Computed values

Lu₃Ni₂Pb₄ (P6̄); r²SCAN; formation energy per atom -0.31 eV/atom
Li3Mn2GeP (P4mm); PBE; density 3.78 g/cm³; energy relative to the most stable decomposition products 90 meV atom⁻¹; cohesive energy of the solid 3.20 eV/atom; total DOS at the Fermi energy 0.15 per eV per atom
BaZrB₂O₆ (C2); r²SCAN; density 5.19 g/cm³; energy relative to the most stable decomposition products 81 meV atom⁻¹; cohesive energy of the solid 6.81 eV/atom
EuAuAl (Pnma); r²SCAN; compression modulus 71 GPa
PH₃F₂ (P6₃/mmc); r2SCAN+D4; mean atomic volume 10.8 Å^3/atom
KPO₃ (potassium metaphosphate) (R3m); r²SCAN; density 2.45 g/cm³; energy relative to the most stable decomposition products 61 meV atom⁻¹; cohesive energy of the solid 4.94 eV/atom; vs experiment: KPO3 (phase not stated): density 2.392 g/cm³
GePO2F5 (C2), gap: HSE06, wavelength: 589, thickness: 500; r2SCAN with independent particles and HSE06's gap, at 589 nm; refractive index n at 589 nm (below the direct band gap) 1.42; birefringence Δn at 589 nm for a photon energy below the direct gap 0.037
Ra₄SrUO₈ (C2); r²SCAN; magnetic moment 0.00 μB/atom